Calculated properties

1. clean β-Si₃N₄(101̄0) surface, surface N atom (bonded to H and 2 Si; donating an H bond to N; level with the adsorbate-free surface's top heavy atom) beside reacted Hf(NMe2)4 (split into C6H17HfN3 (on N and Si), H (on N) and C2H6N (on Si)), adsorbed at a surface density of 0.76 × 10¹⁴ per cm²: r²SCAN+rVV10 (remark: other products may be lower) d(N–H) 1.06 angstrom, N-Si bond length (min) 1.69 angstrom, maximum N–Si bond length 1.71 angstrom, H-to-acceptor separation in the H bond donated to nitrogen 1.80 angstrom
2. (0001) surface of α-quartz (SiO₂) with 9.7 geminal silanol groups per nm², N atom (in C6H20AlN3; bonded to H, 2 C and Al; donating an H bond to O; N-C 1.48 to 1.49 Å, N-Al 1.98 Å) of reacted Al(NMe2)3 (turned into C6H20AlN3 (with H2 from the slab, on O)), adsorbed at a surface density of 0.70 × 10¹⁴ per cm²: r²SCAN+rVV10 (remark: other products may be lower) d(N–H) 1.02 angstrom, H-to-acceptor separation in the H bond donated to oxygen 2.12 angstrom, height h above the top non-H atom of the adsorbate-free slab 2.0 angstrom
3. zinc-blende ZnS(110) with one H₂S per top-layer Zn, one third dissociated to SH + H, N atom (in C5H16NSi, which has no bond to the surface; bonded to H, 2 C and Si; donating an H bond to S) of reacted SiMe3(NMe2) (turned into C5H16NSi (with H from the slab, with no bond to the surface)), adsorbed at a surface density of 0.82 × 10¹⁴ per cm²: r²SCAN+rVV10 (remark: the surface is metastable, as it has a lower form; other products may be lower) d(N–H) 1.08 angstrom, d(N–C) 1.49 angstrom, d(N–Si) 1.85 angstrom, H-to-acceptor separation in the H bond donated to sulfur 2.01 angstrom, height h above the top non-H atom of the adsorbate-free slab 2.3 angstrom
4. aminated monoclinic HfO₂(001) with 3.8 × 10¹⁴ cm⁻² bridging NH₂ and 3.8 × 10¹⁴ cm⁻² bridging OH, N atom (in C8H25N4Sn; bonded to H, 2 C and Sn; donating an H bond to O) of reacted Sn(NMe2)4 (turned into C8H25N4Sn (with H from the slab, on Hf and N)), adsorbed at a surface density of 0.95 × 10¹⁴ per cm²: r²SCAN+rVV10 (remark: the surface is metastable, as it has a lower form; other products may be lower) d(N–H) 1.04 angstrom, d(N–C) 1.47 angstrom, d(N–Sn) 2.28 angstrom, H-to-acceptor separation in the H bond donated to oxygen 1.75 angstrom, height h above the top non-H atom of the adsorbate-free slab 1.7 angstrom